First-principles data

Formula  Symmetry  System  Method  Result
ScTaRu₂  Fm3̄m  (110)-oriented surface  r2SCAN  r²SCAN adsorption energy of O -2.35 eV
CuAlSeS  Cc  (11-1) surface  r2SCAN  surface energy σ 0.53 J m-2